Computed values

crystal  symmetry  case  theory  remark  result
KAuBr3  C2/m  (100) surface, 5.4 Å film  DFT-r2SCAN  -  calculated band gap 0.82 eV
Bi3InTe6 (bismuth indium telluride)  Cmc2_1  (0 1 0) surface plane, 7.6 Å thick film  SCAN+rVV10  -  calculated smallest direct gap 0.870 eV
Th2NSbO  I-4m2  -  DFT-PBEsol  -  lowest optical phonon at the zone centre (negative if imaginary) 83.41 cm⁻¹
intermetallic La2CoAg  P2_1/m  -  DFT-PBEsol  -  energy of formation -0.16 eV/atom
AgLaSSrTe2  Cmcm  -  PET-MAD-S 1.6+D3(BJ) (machine-learned potential)  without LO-TO splitting  top optical phonon 252 cm-1
PbO (plumbous oxide)  Pnma  free-standing 2D crystal, 2-layer  vdW-DF  -  ionization energy 4.37 eV
ordered AlAs0.375P0.125Sb0.5  R-3m  -  LAK  doubtful: it includes the strain energy of another functional's geometry  energy of formation 0.05 eV/atom
Hf3Se5Sn2Te5  P1  neutral V_Te defect (site 3 of 5), supercell size: 30 atoms  HSE06+D3(BJ)  -  density of states within about 0.4 eV of the Fermi level 0.165 states/eV per atom
Hf3Si2  P4/mbm  Al substituting for Si, 1 in 12  DFT-PBEsol  -  substitution energy 1.36 eV
Heusler Cu2InZr(1 1 0) surface  -  6.7 Å thick film  DFT-HSE06  -  calculated band gap 0.00 eV
intermetallic YPt2Al3  P-3m1  Zn_Al defect, 1-in-27 replacement  optB86b-vdW  -  density of states within about 0.4 eV of the Fermi level 0.393 states/eV per atom
intermetallic Ir8Co  I4/mmm  -  DFT-r2SCAN  without LO-TO splitting  top optical phonon 204 cm-1
intermetallic MoPd2  Cmcm  -  MACE-MPA-0 (machine-learned potential)  -  volume 15.4 Å³/atom
FrRuF6 (francium ruthenium fluoride)  R-3m  -  HISS  -  largest spin moment on one atom 1.982 μB
ordered Sr0.5Ca2.5Sn5  Amm2  -  DFT-r2SCAN  -  density of states within about 0.4 eV of the Fermi level 0.367 states/eV per atom; shear modulus (Hill average) 19.82 GPa; Young's modulus (Hill average) 50.74 GPa; energy of mixing from Sr3Sn5 and Ca3Sn5 in the Cmcm structure 11.39 meV/atom; Poisson's ratio (Hill average) 0.280; longitudinal speed of sound in a polycrystal 3.506 km/s
intermetallic Ca2Pt3CuGa4  P-4m2  Ag_Cu defect, 1-in-4 replacement  DFT-HSE06  -  density of states within about 0.4 eV of the Fermi level 0.375 states/eV per atom
Al3Au2Hf2RhZr  Amm2  neutral H_i defect, supercell size: 36 atoms, reference: pure elements  DFT-r2SCAN  -  defect formation energy 0.12 eV
intermetallic Ru3PtZn  C2/c  -  DFT-PBEsol  -  transverse speed of sound in a polycrystal 3.057 km/s; elastic Debye temperature 425.5 K
Fr2NaFeCl6 (francium sodium iron chloride)  Fm-3m  -  DFT-HSE06  -  largest spin moment on one atom 4.198 μB
ordered Zr0.5Ti1.5CS(11-20) surface  P3m1  8.1 Å thick film  DFT-HSE06  -  calculated band gap 0.00 eV
AgIrO6PdPt  R3  -  MS1  -  volume 11.8 Å³/atom
Ag5Cu  Amm2  (010) surface, 5.6 Å film  DFT-HSE06  -  work function 4.10 eV
intermetallic La2PdCu  Amm2  -  DFT-PBEsol  -  density of states within about 0.2 eV of the Fermi level 1.011 states/eV per atom; mean Fermi velocity 3.108 10⁵ m/s
ZrTi2VN4 (zirconium titanium vanadium nitride)  F222  -  DFT-PBEsol  -  density of states within about 0.4 eV of the Fermi level 0.513 states/eV per atom; largest spin moment on one atom 0.913 μB